Formula & System & Theory & Remark & Quadrupole interaction constant C_Q of the ⁷¹Ga nucleus [MHz] & ηQ \\
\hline
low-density non-crystalline InGaZnO4 (mass density 5.53 g/cm³) & Ga atom (with a share of the trapped electrons; neighbours O at 1.96, 1.97 and 1.97 Å; nearest metal Zn at 2.66 Å; 1.22 Å from the defect) at an O vacancy (charge 0; the missing O was bonded to 2 Ga and 2 Zn; nearest metals Ga at 1.2 Å, Zn at 1.8 Å, Zn at 1.9 Å, Ga at 2.6 Å and Ga at 2.9 Å) & r²SCAN & such values missed their lab check; a learned potential made the glass & 16.3 & 0.68 \\